Computed values

a bilayer of HfSSe (Se-Hf-S from the bottom) on HfS2 in AbC BaC stacking, sites lettered from the bottom, anions in capitals, strained to a common lattice by rev-vdW-DF2 (remark: not checked against measurements; sensitive to the choice of valence shells) => energy difference relative to the AbC AcB stacking configuration 3.28 meV per unit cell, interlayer distance between facing atomic planes 3.078 Å
ZrSSe (Se-Zr-S from the bottom) on SnSe2 bilayer with the top layer displaced halfway from the AbC AcB toward the AbC BaC stacking, sites lettered from the bottom, anions in capitals, strained to a common lattice by optB86b-vdW (remark: not checked against measurements; sensitive to the choice of valence shells) => energy difference relative to the AbC AcB stacking configuration 8.45 meV per unit cell, interlayer distance between facing atomic planes 3.148 Å